Simulation summary

An In atom (bonded to 6 O; 3.98 Å from the defect) at an O vacancy (charge 0; the missing O was bonded to 4 Zn; nearest metals Zn at 1.6 Å, Zn at 1.6 Å, Zn at 1.7 Å, Zn at 2.1 Å and Ga at 3.5 Å) in amorphous In-Ga-Zn oxide (In:Ga:Zn = 5:1:6) was studied in LAK on r2SCAN geometries (remark: such values missed their lab check, which had only other elements; a learned potential made the glass), where its ¹¹⁵In quadrupole coupling C_Q (eQV_zz/h) equals 224 MHz. An In atom (with a share of the trapped electrons; neighbours O at 2.17, 2.17, 2.18 and 2.34 Å; nearest metal In at 2.80 Å; 4.26 Å from the defect) at an O vacancy holding one H (charge -1; as H on metal; the missing O was bonded to 3 In and 1 Ga; nearest metals Ga at 2.0 Å, In at 2.3 Å, In at 2.3 Å, In at 2.4 Å and Ga at 2.8 Å) in In-Ga-Zn oxide (amorphous, 2:3:1 metal atomic ratio) was studied in HSE06 on r2SCAN geometries (remark: such values missed their lab check, which had only other elements; a learned potential made the glass; it may ionize in a larger cell; metals trap two of the electrons, and in HSE06 such forms are almost never as stable as charge +1; includes a lasting rearrangement of the glass), where its ¹¹⁵In quadrupole coupling C_Q (eQV_zz/h) equals -227 MHz and its electric-field-gradient (EFG) asymmetry η equals 0.62. An In atom (bonded to 6 O at 2.07 to 2.29 Å) in amorphous ternary oxide containing indium and gallium in a mole ratio of 2 to 1 (defect-free quenched configuration #5) was studied in r2SCAN with semicore states (remark: such values missed their lab check, which had only other elements; a learned potential made the glass), where its ¹¹⁵In quadrupole coupling C_Q (eQV_zz/h) equals -190 MHz. Within LAK on r2SCAN geometries, an In atom (bonded to 5 O at 2.06 to 2.21 Å) in amorphous ternary oxide containing indium and zinc in a mole ratio of 2 to 1 (defect-free quenched configuration #7) (remark: such values missed their lab check, which had only other elements; a learned potential made the glass; the sign means little, as η is near 1) is found to have a ¹¹⁵In quadrupole coupling C_Q (eQV_zz/h) of -73 MHz. Within HSE06 on r2SCAN geometries, an In atom (bonded to 5 O; 3.80 Å from the defect) at an O vacancy holding one H (charge +1; as H on metal; the missing O was bonded to 4 In; nearest metals In at 2.3 Å, In at 2.4 Å, In at 2.5 Å, In at 2.5 Å and In at 3.0 Å) in amorphous In2O3 (remark: such values missed their lab check, which had only other elements; a learned potential made the glass) is found to have a ¹¹⁵In quadrupole coupling C_Q (eQV_zz/h) of 197 MHz. An In atom (bonded to 5 O; to 6 O without the defect; 3.57 Å from the defect) at interstitial H (charge -1; as H on metal; nearest metals Zn at 1.6 Å, Zn at 1.7 Å, Zn at 3.2 Å, Zn at 3.2 Å and Zn at 3.2 Å) in amorphous ternary oxide containing indium and zinc in a mole ratio of 1 to 2 was studied in HSE06 on r2SCAN geometries (remark: such values missed their lab check, which had only other elements; a learned potential made the glass; usually not the lowest form at this charge; the sign means little, as η is near 1), where its ¹¹⁵In quadrupole coupling C_Q (eQV_zz/h) equals -226 MHz. Within LAK on r2SCAN geometries, an In atom (bonded to 6 O at 2.11 to 2.30 Å) in In-Ga-Zn oxide (amorphous, 3:1:1 metal atomic ratio) (defect-free quenched configuration #5) (remark: such values missed their lab check, which had only other elements; a learned potential made the glass) is found to have a ¹¹⁵In quadrupole coupling C_Q (eQV_zz/h) of 161 MHz. Within r2SCAN with semicore states, an In atom (bonded to 6 O at 2.16 to 2.47 Å) in In-Ga-Zn oxide (amorphous, 1:4:1 metal atomic ratio) (defect-free quenched configuration #4) (remark: such values missed their lab check, which had only other elements; a learned potential made the glass) is found to have a ¹¹⁵In quadrupole coupling C_Q (eQV_zz/h) of 278 MHz.